formula & case & theory & remark & result \\
\hline
In-Ga-Zn oxide (amorphous, 3:1:2 metal atomic ratio) & O atom (bonded to 2 In, 1 Ga and 1 Zn; to 1 In, 1 Ga and 1 Zn without the defect; 3.07 Å from the defect) at an O vacancy (charge +2; the missing O was bonded to 2 In and 1 Ga; nearest metals In at 2.2 Å, In at 2.5 Å, Ga at 3.0 Å, Ga at 3.1 Å and In at 3.3 Å) & DFT-r2SCAN & not checked against measurements; a learned potential made the glass; includes a lasting rearrangement of the glass; without the cell's charged background, about 0.2 eV higher per unit of positive charge; with the core hole its sign may differ & initial-state O 1s binding-energy shift (relative to its element's mean in the defect-free film) 0.07 eV; initial-state O 1s binding-energy shift (relative to the same atom without the defect) 0.32 eV \\
a-InGaZnO$_4$ cooled at a rate of 3 × 10¹² K/s & O atom (bonded to 2 In and 1 Ga; 3.71 Å from the defect) at interstitial H (charge +1; as a hydroxyl; nearest metals Zn at 2.4 Å, In at 2.7 Å, Zn at 2.9 Å, Ga at 3.0 Å and Zn at 3.0 Å) & DFT-r2SCAN & not checked against measurements; a learned potential made the glass; includes a lasting rearrangement of the glass; without the cell's charged background, about 0.2 eV higher per unit of positive charge; with the core hole its sign may differ & initial-state O 1s binding-energy shift (relative to its element's mean in the defect-free film) -0.10 eV; initial-state O 1s binding-energy shift (relative to the same atom without the defect) -0.16 eV \\
amorphous Ga-Zn mixed oxide with a molar Ga-to-Zn ratio of 5:1 & O atom (bonded to 2 Ga and 1 Zn; 2.77 Å from the defect) at an O vacancy holding one H (charge +1; as H on metal; the missing O was bonded to 2 Ga and 2 Zn; nearest metals Ga at 1.9 Å, Zn at 2.0 Å, Zn at 2.3 Å, Ga at 2.4 Å and Ga at 3.2 Å) & DFT-r2SCAN & not checked against measurements; a learned potential made the glass; without the cell's charged background, about 0.2 eV higher per unit of positive charge; with the core hole its sign may differ & initial-state O 1s binding-energy shift (relative to its element's mean in the defect-free film) 0.54 eV; initial-state O 1s binding-energy shift (relative to the same atom without the defect) 0.15 eV \\
amorphous In-Ga-Zn oxide (In:Ga:Zn = 1:3:2) & O atom (bonded to 1 In, 1 Ga and 2 Zn; 3.34 Å from the defect) at an O vacancy (charge 0; the missing O was bonded to 1 In, 1 Ga and 1 Zn; nearest metals Ga at 1.4 Å, Zn at 1.6 Å, In at 2.4 Å, Ga at 3.1 Å and In at 3.4 Å) & DFT-r2SCAN & not checked against measurements; a learned potential made the glass; with the core hole its sign may differ & initial-state O 1s binding-energy shift (relative to its element's mean in the defect-free film) -0.01 eV; initial-state O 1s binding-energy shift (relative to the same atom without the defect) -0.08 eV \\
amorphous In-Zn mixed oxide with a molar In-to-Zn ratio of 2:1 & O atom (bonded to 3 In and 1 Zn; 3.89 Å from the defect) at interstitial H (charge -1; as a hydroxyl; nearest metals In at 2.5 Å, Zn at 2.6 Å, In at 2.7 Å, In at 2.9 Å and In at 2.9 Å) & DFT-r2SCAN & not checked against measurements; a learned potential made the glass; it may ionize in a larger cell; metals trap two of the electrons, and in HSE06 such forms are almost never as stable as charge +1; includes a lasting rearrangement of the glass; without the cell's charged background, about 0.2 eV higher per unit of positive charge; with the core hole its sign may differ & initial-state O 1s binding-energy shift (relative to its element's mean in the defect-free film) 0.30 eV; initial-state O 1s binding-energy shift (relative to the same atom without the defect) 0.07 eV \\
amorphous In-Ga-Zn oxide (In:Ga:Zn = 1:1:2) & O atom (bonded to 2 In, 1 Ga and 1 Zn; 2.99 Å from the defect) at an O vacancy (charge +2; the missing O was bonded to 1 In, 1 Ga and 2 Zn; nearest metals Zn at 2.4 Å, Zn at 2.4 Å, Ga at 2.6 Å, Zn at 3.3 Å and Ga at 3.4 Å) & DFT-r2SCAN & not checked against measurements; a learned potential made the glass; includes a lasting rearrangement of the glass; without the cell's charged background, about 0.2 eV higher per unit of positive charge; with the core hole its sign may differ & initial-state O 1s binding-energy shift (relative to its element's mean in the defect-free film) 0.04 eV; initial-state O 1s binding-energy shift (relative to the same atom without the defect) -0.25 eV \\
In-Ga-Zn oxide (amorphous, 2:1:1 metal atomic ratio) & O atom (bonded to 3 In; 3.40 Å from the defect) at interstitial H (charge -1; as a hydroxyl; nearest metals Ga at 2.5 Å, Ga at 2.6 Å, In at 2.7 Å, In at 2.7 Å and In at 2.8 Å) & DFT-r2SCAN & not checked against measurements; a learned potential made the glass; metals trap two of the electrons, and in HSE06 such forms are almost never as stable as charge +1; includes a lasting rearrangement of the glass; without the cell's charged background, about 0.2 eV higher per unit of positive charge; with the core hole its sign may differ & initial-state O 1s binding-energy shift (relative to its element's mean in the defect-free film) -0.62 eV; initial-state O 1s binding-energy shift (relative to the same atom without the defect) -0.36 eV \\
In-Ga-Zn oxide (amorphous, 2:1:2 metal atomic ratio) & O atom (bonded to 3 In and 1 Zn; 2.54 Å from the defect) at an O vacancy holding two H (charge 0; as two H on metals; the missing O was bonded to 2 In and 2 Zn; nearest metals In at 2.2 Å, In at 2.2 Å, Zn at 2.6 Å, Zn at 3.1 Å and In at 3.7 Å) & DFT-r2SCAN & not checked against measurements; a learned potential made the glass; with the core hole its sign may differ & initial-state O 1s binding-energy shift (relative to its element's mean in the defect-free film) 0.14 eV; initial-state O 1s binding-energy shift (relative to the same atom without the defect) 0.04 eV \\
In-Ga-Zn oxide (amorphous, 1:2:1 metal atomic ratio) & O atom (bonded to 1 In and 2 Ga; 3.68 Å from the defect) at interstitial H (charge +1; as a hydroxyl; nearest metals Ga at 2.4 Å, In at 2.6 Å, In at 2.7 Å, In at 2.9 Å and In at 3.0 Å) & DFT-r2SCAN & not checked against measurements; a learned potential made the glass; without the cell's charged background, about 0.2 eV higher per unit of positive charge; with the core hole its sign may differ & initial-state O 1s binding-energy shift (relative to its element's mean in the defect-free film) -0.12 eV; initial-state O 1s binding-energy shift (relative to the same atom without the defect) -0.02 eV \\
In-Ga-Zn oxide (amorphous, 1:1:4 metal atomic ratio) & O atom (bonded to 3 In and 1 Zn; 3.79 Å from the defect) at interstitial H (charge +1; as a hydroxyl; nearest metals Zn at 2.3 Å, Zn at 2.5 Å, Zn at 2.5 Å, In at 2.6 Å and Ga at 2.7 Å) & DFT-r2SCAN & not checked against measurements; a learned potential made the glass; without the cell's charged background, about 0.2 eV higher per unit of positive charge; with the core hole its sign may differ & initial-state O 1s binding-energy shift (relative to its element's mean in the defect-free film) 0.13 eV; initial-state O 1s binding-energy shift (relative to the same atom without the defect) 0.07 eV \\
amorphous In-Zn mixed oxide with a molar In-to-Zn ratio of 1:3 & O atom (bonded to 1 In and 3 Zn; 3.32 Å from the defect) at an O vacancy holding one H (charge -1; as H on metal; the missing O was bonded to 3 In and 1 Zn; nearest metals In at 1.7 Å, Zn at 2.0 Å, Zn at 2.2 Å, Zn at 2.7 Å and Zn at 3.0 Å) & DFT-r2SCAN & not checked against measurements; a learned potential made the glass; it may ionize in a larger cell; metals trap two of the electrons, and in HSE06 such forms are almost never as stable as charge +1; without the cell's charged background, about 0.2 eV higher per unit of positive charge; with the core hole its sign may differ & initial-state O 1s binding-energy shift (relative to its element's mean in the defect-free film) -0.34 eV; initial-state O 1s binding-energy shift (relative to the same atom without the defect) 0.01 eV \\
amorphous Ga-Zn oxide (Ga:Zn = 1:1) & O atom (bonded to 2 Ga and 1 Zn; 3.30 Å from the defect) at an O vacancy holding two H (charge 0; as two H on metals; the missing O was bonded to 2 Ga and 1 Zn; nearest metals Ga at 1.8 Å, Zn at 1.9 Å, Ga at 2.2 Å, Zn at 3.2 Å and Ga at 3.2 Å) & DFT-r2SCAN & not checked against measurements; a learned potential made the glass; with the core hole its sign may differ & initial-state O 1s binding-energy shift (relative to its element's mean in the defect-free film) -0.74 eV; initial-state O 1s binding-energy shift (relative to the same atom without the defect) -0.47 eV \\
In-Ga-Zn oxide (amorphous, 4:1:1 metal atomic ratio) & O atom (bonded to 3 In and 1 Zn; 2.56 Å from the defect) at an O vacancy holding one H (charge -1; as H on metal; the missing O was bonded to 3 In and 1 Ga; nearest metals In at 1.6 Å, In at 1.7 Å, In at 2.5 Å, In at 3.3 Å and In at 3.4 Å) & DFT-r2SCAN & not checked against measurements; a learned potential made the glass; it may ionize in a larger cell; metals trap two of the electrons, and in HSE06 such forms are almost never as stable as charge +1; without the cell's charged background, about 0.2 eV higher per unit of positive charge; with the core hole its sign may differ & initial-state O 1s binding-energy shift (relative to its element's mean in the defect-free film) -0.69 eV; initial-state O 1s binding-energy shift (relative to the same atom without the defect) -0.59 eV \\
In-Ga-Zn oxide (amorphous, 10:1:1 metal atomic ratio) & O atom (of a hydroxyl; neighbours Ga at 1.95 Å (which has 4 O), In at 2.40 Å (6 O), In at 2.58 Å (6 O); H at 0.989 Å; 0.99 Å from the defect) at interstitial H (charge -1; as a hydroxyl; nearest metals Ga at 2.4 Å, In at 2.8 Å, In at 3.0 Å, In at 3.1 Å and In at 3.1 Å) & DFT-r2SCAN & not checked against measurements; a learned potential made the glass; metals trap two of the electrons, and in HSE06 such forms are almost never as stable as charge +1; includes a lasting rearrangement of the glass; without the cell's charged background, about 0.2 eV higher per unit of positive charge; with the core hole its sign may differ & initial-state O 1s binding-energy shift (relative to its element's mean in the defect-free film) 0.67 eV; initial-state O 1s binding-energy shift (relative to the same atom without the defect) 0.37 eV \\
Ga$_2$O$_3$ in the amorphous phase & O atom (bonded to 3 Ga; 2.89 Å from the defect) at interstitial H (charge -1; as a hydroxyl; nearest metals Ga at 2.5 Å, Ga at 2.5 Å, Ga at 2.8 Å, Ga at 3.0 Å and Ga at 3.0 Å) & DFT-r2SCAN & not checked against measurements; a learned potential made the glass; metals trap two of the electrons, and in HSE06 such forms are almost never as stable as charge +1; includes a lasting rearrangement of the glass; without the cell's charged background, about 0.2 eV higher per unit of positive charge; with the core hole its sign may differ & initial-state O 1s binding-energy shift (relative to its element's mean in the defect-free film) 0.25 eV; initial-state O 1s binding-energy shift (relative to the same atom without the defect) -0.09 eV \\
In-Ga-Zn oxide (amorphous, 5:1:3 metal atomic ratio) & O atom (bonded to 2 In and 2 Zn; 2.34 Å from the defect) at interstitial H (charge -1; as H on metal; nearest metals In at 1.8 Å, Zn at 1.9 Å, In at 2.3 Å, Ga at 2.5 Å and Zn at 3.4 Å) & DFT-r2SCAN & not checked against measurements; a learned potential made the glass; usually not the lowest form at this charge; without the cell's charged background, about 0.2 eV higher per unit of positive charge; with the core hole its sign may differ & initial-state O 1s binding-energy shift (relative to its element's mean in the defect-free film) 0.07 eV; initial-state O 1s binding-energy shift (relative to the same atom without the defect) -0.28 eV \\
amorphous In-Ga mixed oxide with a molar In-to-Ga ratio of 1:1 & O atom (bonded to 1 In and 2 Ga; to 2 In and 2 Ga without the defect; 3.96 Å from the defect) at an O vacancy (charge +2; the missing O was bonded to 1 In and 2 Ga; nearest metals In at 2.1 Å, Ga at 2.2 Å, Ga at 2.3 Å, Ga at 2.7 Å and Ga at 3.2 Å) & DFT-r2SCAN & not checked against measurements; a learned potential made the glass; includes a lasting rearrangement of the glass; without the cell's charged background, about 0.2 eV higher per unit of positive charge; with the core hole its sign may differ & initial-state O 1s binding-energy shift (relative to its element's mean in the defect-free film) 0.24 eV; initial-state O 1s binding-energy shift (relative to the same atom without the defect) -0.24 eV \\
amorphous ZrO2 between TiN(001) electrodes & model's only O atom bonded to five Zr in the amorphous ZrO2 in a stack & PBEsol on r2SCAN geometries & atoms' shifts narrowly missed their lab check; one small model of the interface; the stack has a lower, rebuilt form; the shift's zero is unsure by a few tenths of an eV & initial-state O 1s binding-energy shift (relative to the mean line 3 to 5.5 Å from the metal in the amorphous ZrO2) -0.30 eV \\
In-Ga-Zn oxide (amorphous, 5:1:6 metal atomic ratio) & O atom (bonded to 2 In and 2 Zn; 3.08 Å from the defect) at interstitial H (charge -1; as H on metal; nearest metals In at 1.9 Å, Zn at 1.9 Å, Zn at 3.0 Å, In at 3.1 Å and In at 3.3 Å) & DFT-r2SCAN & not checked against measurements; a learned potential made the glass; usually not the lowest form at this charge; without the cell's charged background, about 0.2 eV higher per unit of positive charge; with the core hole its sign may differ & initial-state O 1s binding-energy shift (relative to its element's mean in the defect-free film) 0.05 eV; initial-state O 1s binding-energy shift (relative to the same atom without the defect) 0.02 eV \\
amorphous In-Zn oxide (In:Zn = 1:1) & O atom (bonded to 3 In and 1 Zn; 3.96 Å from the defect) at an O vacancy (charge +2; the missing O was bonded to 3 In and 2 Zn; nearest metals In at 2.0 Å, In at 2.4 Å, Zn at 2.5 Å, Zn at 2.7 Å and In at 2.7 Å) & DFT-r2SCAN & not checked against measurements; a learned potential made the glass; without the cell's charged background, about 0.2 eV higher per unit of positive charge; with the core hole its sign may differ & initial-state O 1s binding-energy shift (relative to its element's mean in the defect-free film) -0.22 eV; initial-state O 1s binding-energy shift (relative to the same atom without the defect) 0.01 eV \\
amorphous In-Zn oxide (In:Zn = 1:2) & O atom (bonded to 3 In and 1 Zn; 3.75 Å from the defect) at an O vacancy (charge +2; the missing O was bonded to 3 In and 1 Zn; nearest metals In at 2.3 Å, Zn at 2.5 Å, In at 2.7 Å, In at 3.2 Å and In at 3.3 Å) & DFT-r2SCAN & not checked against measurements; a learned potential made the glass; without the cell's charged background, about 0.2 eV higher per unit of positive charge; with the core hole its sign may differ & initial-state O 1s binding-energy shift (relative to its element's mean in the defect-free film) 0.00 eV; initial-state O 1s binding-energy shift (relative to the same atom without the defect) 0.19 eV \\
amorphous In-Ga-Zn oxide (In:Ga:Zn = 4:2:3) & O atom (bonded to 3 In; 2.73 Å from the defect) at interstitial H (charge -1; as H on metal; nearest metals In at 1.9 Å, In at 2.1 Å, In at 3.0 Å, Zn at 3.3 Å and Ga at 3.6 Å) & DFT-r2SCAN & not checked against measurements; a learned potential made the glass; usually not the lowest form at this charge; without the cell's charged background, about 0.2 eV higher per unit of positive charge; with the core hole its sign may differ & initial-state O 1s binding-energy shift (relative to its element's mean in the defect-free film) -0.25 eV; initial-state O 1s binding-energy shift (relative to the same atom without the defect) 0.00 eV \\
amorphous In-Ga-Zn oxide (In:Ga:Zn = 1:3:6) & O atom (bonded to 1 In, 1 Ga and 2 Zn; 2.95 Å from the defect) at an O vacancy holding one H (charge +1; as H on metal; the missing O was bonded to 1 In, 1 Ga and 1 Zn; nearest metals Ga at 2.0 Å, Zn at 2.3 Å, In at 2.7 Å, Zn at 3.3 Å and Zn at 3.5 Å) & DFT-r2SCAN & not checked against measurements; a learned potential made the glass; includes a lasting rearrangement of the glass; without the cell's charged background, about 0.2 eV higher per unit of positive charge; with the core hole its sign may differ & initial-state O 1s binding-energy shift (relative to its element's mean in the defect-free film) 0.27 eV; initial-state O 1s binding-energy shift (relative to the same atom without the defect) 0.27 eV \\
In-Ga-Zn oxide (amorphous, 1:4:1 metal atomic ratio) & O atom (bonded to 1 In and 2 Ga; 2.40 Å from the defect) at interstitial H (charge -1; as a hydroxyl; nearest metals Ga at 2.4 Å, Ga at 2.4 Å, Ga at 2.5 Å, In at 2.7 Å and In at 2.9 Å) & DFT-r2SCAN & not checked against measurements; a learned potential made the glass; metals trap two of the electrons, and in HSE06 such forms are almost never as stable as charge +1; includes a lasting rearrangement of the glass; without the cell's charged background, about 0.2 eV higher per unit of positive charge; with the core hole its sign may differ & initial-state O 1s binding-energy shift (relative to its element's mean in the defect-free film) 0.13 eV; initial-state O 1s binding-energy shift (relative to the same atom without the defect) -0.35 eV \\
In-Ga-Zn oxide (amorphous, 2:3:1 metal atomic ratio) & O atom (bonded to 2 In and 1 Ga; 3.23 Å from the defect) at an O vacancy (charge +2; the missing O was bonded to 1 In and 2 Ga; nearest metals Ga at 2.2 Å, In at 2.3 Å, Ga at 2.4 Å, Ga at 3.4 Å and Zn at 3.5 Å) & DFT-r2SCAN & not checked against measurements; a learned potential made the glass; without the cell's charged background, about 0.2 eV higher per unit of positive charge; with the core hole its sign may differ & initial-state O 1s binding-energy shift (relative to its element's mean in the defect-free film) 0.24 eV; initial-state O 1s binding-energy shift (relative to the same atom without the defect) 0.24 eV \\
amorphous In-Ga-Zn oxide (In:Ga:Zn = 3:1:1) & O atom (bonded to 3 In and 1 Zn; 3.22 Å from the defect) at an O vacancy (charge 0; the missing O was bonded to 3 In; nearest metals In at 1.7 Å, In at 1.8 Å, In at 2.2 Å, In at 3.2 Å and Ga at 3.6 Å) & DFT-r2SCAN & not checked against measurements; a learned potential made the glass; with the core hole its sign may differ & initial-state O 1s binding-energy shift (relative to its element's mean in the defect-free film) -0.11 eV; initial-state O 1s binding-energy shift (relative to the same atom without the defect) 0.22 eV \\
amorphous In-Ga mixed oxide with a molar In-to-Ga ratio of 3:1 & O atom (bonded to 3 In; to 3 In and 1 Ga without the defect; 2.56 Å from the defect) at an O vacancy holding one H (charge +1; as H on metal; the missing O was bonded to 4 In; nearest metals In at 2.0 Å, In at 2.4 Å, In at 2.5 Å, In at 2.6 Å and In at 3.2 Å) & DFT-r2SCAN & not checked against measurements; a learned potential made the glass; without the cell's charged background, about 0.2 eV higher per unit of positive charge; with the core hole its sign may differ & initial-state O 1s binding-energy shift (relative to its element's mean in the defect-free film) -0.14 eV; initial-state O 1s binding-energy shift (relative to the same atom without the defect) -0.18 eV \\
In-Ga-Zn oxide (amorphous, 2:1:3 metal atomic ratio) & O atom (bonded to 2 In and 1 Zn; to 3 In and 1 Zn without the defect; 3.82 Å from the defect) at interstitial H (charge +1; as a hydroxyl; nearest metals Zn at 2.5 Å, In at 2.7 Å, In at 2.7 Å, In at 2.7 Å and Zn at 2.9 Å) & DFT-r2SCAN & not checked against measurements; a learned potential made the glass; includes a lasting rearrangement of the glass; without the cell's charged background, about 0.2 eV higher per unit of positive charge; with the core hole its sign may differ & initial-state O 1s binding-energy shift (relative to its element's mean in the defect-free film) -0.42 eV; initial-state O 1s binding-energy shift (relative to the same atom without the defect) -0.25 eV \\